Computed values

Q: What does DFT-r2SCAN give for AuBrCa$_2$O$_2$ (#166)?
A: The formation enthalpy is -2.3 eV atom⁻¹.

Task: estimate the DFT-HSE06 result for RuAl3 (P42/mnm) (remark: doubtful: it includes the strain energy of another functional's geometry).
Answer: formation enthalpy -0.7 eV atom⁻¹